DFT results

At the r2SCAN-D4/SMD//B3LYP-D4 with no outer waters level, the aqueous conversion of [BiCl2(H2O)6]⁺ (dodecahedral, singlet) to [BiCl2(H2O)3]⁺ (square pyramidal, singlet) (mass-balanced with liquid-phase water) (remark: not checked against measurements) shows a standard Gibbs free energy change at 25 °C of 3.9 kJ mol⁻¹. According to ωB97X-D3(BJ), gaseous RhOI2⁺ (triplet, rearranged, cation of: diiodooxorhodium) has an ω_1 (harmonic, 6 modes in ascending order) of 92 1/cm, an ω_2 (harmonic, 6 modes in ascending order) of 105 1/cm, an ω_3 (harmonic, 6 modes in ascending order) of 133 1/cm, an ω_4 (harmonic, 6 modes in ascending order) of 176 1/cm, an ω_5 (harmonic, 6 modes in ascending order) of 246 1/cm and an ω_6 (harmonic, 6 modes in ascending order) of 956 1/cm. According to ωB97M-V//ωB97X-D3(BJ), the gas-phase dissociation Cu(dmap)2⁻ (rearranged) → Cu(dmap)⁻ + dmap (dmap: 1-dimethylamino-2-propoxo) (remark: not checked against measurements) has an E_diss at 0 K of 4.26 eV. According to ωB97M-V//ωB97X-D3(BJ), the gas-phase EI fragmentation pathway SeO3 + e⁻ → SeO2 + O⁺ + 2e⁻ (remark: not checked against measurements) has a 0 K thermochemical limit for the reaction of 15.72 eV. At the r2SCAN+rVV10 level, perovskite SrTiO3 with 1 Ti replaced by C in a supercell of 8 formula units (stress-free P1 structure) (remark: not checked against measurements) shows a maximum atomic displacement of O relative to its ideal position of 0.47 Å. At the r2SCAN+rVV10 level, In(EtCp) adsorbed on bare Cu(111) (molecularly adsorbed at 1.14 per nm²) shows a minimum In-Cu distance between adsorbate In and surface Cu of 2.61 Å, a largest change in In-C bond length on adsorption of -0.205 Å, a maximum change in C–C bond length upon adsorption of 0.019 Å and a largest change in C-H bond length on adsorption of 0.010 Å. At the PBEsol + Boltzmann transport with a constant mean free path level, Li2PdAl (F-43m) (r2SCAN structure) (remark: the same calculation in r2SCAN missed its lab check; the mean Hall coefficient's sign depends on the scattering that is assumed) shows an ordinary Hall coefficient R0 in the weak-field limit at 295 K (negative for electron-like carriers) of -0.066 ×10⁻¹⁰ m³/C. At the rev-vdW-DF2//PBE0-D3(BJ) level, the gas-phase reaction cyclo[CH(CH3)CH2CH2CH2CH2CH2] → cyclo[C(CH3)CH2CH2CH2CH2CH] + H2 (remark: not checked against measurements) shows a molar reaction enthalpy at 298 K of 100.5 kJ mol⁻¹. According to r2SCAN+rVV10, the etch step (*Si)3SiBr + HF(g) → (*Si)3SiF + HBr(g) (HF replacing Br) on Si(111), with one Br on each top Si atom (1.15 nm² cell) has a Si-F distance at the transition state (a bond that the reaction forms) of 1.90 Å, a Br-H distance at the transition state (a bond that the reaction forms) of 1.64 Å, a scissile F–H bond length in the transition structure of 1.17 Å, a scissile Si–Br bond length in the transition structure of 2.69 Å and a TS imaginary frequency (lower bound) of 433 1/cm. At the HSE06-D3(BJ)//r2SCAN+rVV10 level, the reaction O-H* + Hf(OiPr)4 → O-Hf(OiPr)3* + iPrOH (Hf(OiPr)4 = tetraisopropoxohafnium) at a full inhibitor layer of (dimethylamino)trimethylsilane (bound by SiMe3(NMe2) + H* → SiC3H9* + C2H7N; 2.8 per nm²) on amorphous SiO2 film surface with an areal OH density of 4.1/nm² (lateral cell area: 1.45 nm²) (remark: not checked against measurements; one patch of a glass that a learned potential made; the slab has a lower form) shows a transition-state energy relative to the separated reactants of 0.53 eV, a transition-state energy relative to the adsorbed state of 1.44 eV, a ΔETS, inhibited minus uninhibited surface, each at its best site of 1.88 eV, a ΔE_rxn (separated reactants → adsorbed products) of 0.38 eV and a ΔE, separated reactants → separated products of 0.44 eV. According to HSE06 on r2SCAN geometries, a Zn atom (bonded to 4 O; 3.83 Å from the defect) at an O vacancy (charge +2; the missing O was bonded to 2 In and 2 Zn; nearest metals Zn at 2.0 Å, Zn at 2.4 Å, In at 2.4 Å, In at 2.7 Å and Zn at 3.0 Å) in amorphous multicomponent oxide with In, Ga and Zn cations in a mole ratio of 5:1:6 (remark: such values missed their lab check; a learned potential made the glass) has a ⁶⁷Zn quadrupolar coupling constant C_Q of -17.1 MHz. At the HSE06 level, a H_i center in α-Al2O3 (R-3c) (ground-state configuration along the migration path) (remark: not checked against measurements) shows a minimum principal component of the elastic dipole tensor, charge state -1, Fermi level at the valence band maximum (positive for expansion) of -6.3 eV, a P2 (principal elastic dipole components ordered P1 ≤ P2 ≤ P3, positive = expansive), q = -1, EF = E_VBM of 16.5 eV and a largest eigenvalue of the defect force-dipole tensor at charge -1, with the Fermi level at the valence band edge (positive when the defect expands the lattice) of 16.5 eV. At the detailed balance with unit sticking on RPBE//rev-vdW-DF2 level, CO2 adsorbed on Ni/Si-terminated NiSi(010) (axes b < a < c) (remark: the same calculation in rev-vdW-DF2 missed its lab check on binding energies) shows a log10 of the desorption rate constant in s⁻¹ at 200 °C of 12.2, a log10 of the desorption rate constant in s⁻¹ at 300 °C of 12.8 and a log10 of the desorption rate constant in s⁻¹ at 400 °C of 13.3. According to a collision-limit estimate on r2SCAN-D4//PBE0-D3(BJ), the gas-phase reaction Cd(OiPr)2 → Cd(OiPr) + OiPr (remark: not checked against measurements) has a log10 k∞ (s⁻¹), upper bound, 200 °C of -10.1, a log10 k∞ (s⁻¹), upper bound, 300 °C of -4.8 and a log10 k∞ (s⁻¹), upper bound, 400 °C of -1.1. According to r2SCAN+rVV10, Ce-doped polar orthorhombic ZrO2 (Pca2₁) with Ce on 12.5% of cation sites (no applied stress, one SQS realization with cell contents Zr28Ce4O64) (remark: not checked against measurements) has a bulk modulus (Voigt–Reuss–Hill average) of 208 GPa and a polycrystalline shear modulus in the Hill approximation of 99 GPa. According to r2SCAN, a Re_Zn center in GaInO4Zn (R3m) has a nearest-neighbor Re-O distance (charge state +5) of 1.76 Å, an off-center displacement of Re (charge state +5) of 0.04 Å, a nearest-neighbor Re-O distance (charge state +4) of 1.77 Å, an off-center displacement of Re (charge state +4) of 0.08 Å, a nearest-neighbor Re-O distance (charge state +3) of 1.86 Å and an off-center displacement of Re (charge state +3) of 0.12 Å. According to ωB97M-V//r2SCAN+rVV10, MoF6 adsorbed on amorphous Ta2O5 film surface with an areal OH density of 4.7/nm² (lateral cell area: 1.27 nm²) (remark: not checked against measurements; includes a surface proton's move; one patch of a glass that a learned potential made; the slab has a lower form) has an E_ads of the molecule (negative = bound) of -1.52 eV. According to rev-vdW-DF2, the reaction CH3I* → CH3* + I* on Al-terminated Al3Ta(110) has a transition-state C–I bond length for the bond being broken of 2.63 Å, a magnitude of the imaginary frequency at the transition state in the rigid-slab approximation of 325 1/cm, a q_ads(TS), net Bader charge of -0.47 e and a ZPE correction to the forward barrier of -0.06 eV. According to scalar-relativistic r2SCAN, a pair of neutral Be and W atoms in vacuum (lowest-lying electronic state obtained) has an energy of the next electron configuration found above the lowest at 1.8 Å separation of 0.15 eV and an energy of the next electron configuration found above the lowest at 2 Å separation of 0.72 eV. At the HSE06 level, the (O_i–v_Si) defect complex in beta-N4Si3 (charge -3, spin 1/2, about Cs symmetry, nucleus: Si with 4 N at 1.62 to 1.79 Å, 4.82 Å from the atom with the most spin) shows a spin-up minus spin-down electron count in the atom's Voronoi cell of 0.001 electrons. According to rev-vdW-DF2, Al in place of one Ni atom in the top plane of the ferromagnetic Ni(111) surface (remark: this method missed its lab check on pure metals) has an incorporation energy of Al in place of Ni with respect to crystalline Al and ferromagnetic crystalline Ni of -1.77 eV and an E_segr from a like site at 4.0 Å depth to this site (negative if exothermic) of -0.24 eV. At the transition-state theory on rev-vdW-DF2//r2SCAN+rVV10 (no better than guessing on published processes) level, the initial uptake of HfCl4 after the inhibitor aniline (100 Pa; a layer with a one-molecule gap in each cell wherever it stays) on clean Co(0001) compared with amorphous SiO2 with an OH density of 4.1 nm⁻² (precursor pressure of 10 Pa) (remark: this method missed its lab check on sticking probabilities; first steps on ideal surfaces, not a film's selectivity; one patch of a glass that a learned potential made; the slab has a lower form; this approach missed its lab check on selectivity; uptake on Co(0001) may be too high) shows a log10 of the ratio of the uptake rate on Co(0001) to that on SiO2 at 150 °C of 0.1, a log10 of the ratio of the uptake rate on Co(0001) to that on SiO2 at 250 °C of 0.4 and a log10 of the ratio of the uptake rate on Co(0001) to that on SiO2 at 350 °C of 1.0. According to scalar-relativistic r2SCAN, an isolated pair of neutral Mg and Sb atoms (lowest electronic state found, classical scattering by the repulsive part of the potential, Mg striking Sb at rest, by laboratory energy) (remark: not checked against measurements) has a Sn(E = 120 eV) of 126 eV Å², a Sn(E = 360 eV) of 227 eV Å² and a Sn(E = 1200 eV) of 379 eV Å². At the LAK + Landauer transport level, the Si-decorated Σ7(321)/[-111] STGB in bcc-Mo (substitutional at Mo site, 1.08 solute atoms/nm²) (remark: the same calculation in r2SCAN missed its lab check on pure metals' clean boundaries; may not be converged) shows an impurity-induced excess boundary resistance (resistance × area) of 0.091 fΩ m², a resistance-area product of 0.893 fΩ m², an average reflection probability R of 50.6 % and an area-normalised Landauer conductance, G/A of 0.5664 ×10¹⁵ S/m².